* aqueous [Ge(C4H4O6)(H2O)], distorted trigonal pyramidal, singlet, ligand bound by 1 alcohol O and 1 carboxyl O, protonated at alcohol O and carboxyl O; ligand, in any protonation state: L-tartrate: ωB97M-V/SMD//B3LYP-D4 with no outer waters Wiberg bond order from Ge to the ligand's alcohol O 0.73, Wiberg bond order from Ge to the ligand's carboxyl O 0.57, Wiberg bond order from Ge to water 0.40
* Ta_Ni defect at a site 1.7 Å under the (100) surface of ferromagnetically ordered Ni: rev-vdW-DF2 (remark: this method missed its lab check on pure metals) substitution energy (Ta taken from solid Ta, Ni returned to ferromagnetic solid Ni) -1.21 eV, segregation energy (from the like site 5.2 Å deep, negative if this site is favored) -0.20 eV
* bare Ir(111), ordered monolayer of the thiol C11H24OS (R-SH → RS* + ½ H2, R = 11-hydroxyundecyl): optB88-vdW on rev-vdW-DF2 geometries (remark: not checked against measurements; a thicker slab probably binds a little more strongly; a small difference, which magnifies errors) reaction energy per added molecule (on going from 3.93 to 4.49 per nm², negative if favourable) -3.0 eV, reaction energy per added molecule (on going from 4.49 to 5.24 per nm², negative if favourable) -1.4 eV
* monoclinic HfO2 (P21/c), Ca(Hf)–S(O), charge +1, spin 1/2, on the O site with 3 Hf at a mean 2.08 Å, about C1 symmetry, nucleus: O with 1 S at 1.64 Å, 2 Hf at 2.19 to 2.26 Å and 1 Ca at 2.38 Å, 1.64 Å from the atom with the most spin: PBEsol on HSE06 geometries (remark: this charge is never the stable one) isotropic ¹⁷O hyperfine coupling a -16.2 MHz, axial ¹⁷O hyperfine coupling b (A∥ = a + 2b) -23.8 MHz, quadrupole coupling eQVzz/h of ¹⁷O -7.38 MHz, net spin on the atom (in its Voronoi cell) 0.143 electrons